| crystal | symmetry | case | functional | E − E(I-43d) [meV per atom] |
|---|---|---|---|---|
| phenacite-type trigermanium tetranitride | - | P63 starting geometry | PBE+D3(BJ) | -39.40 |
| β-trisilicon tetranitride | #176 | P63/m before relaxation | CHGNet 0.3.0 (machine-learned potential) | -79.01 |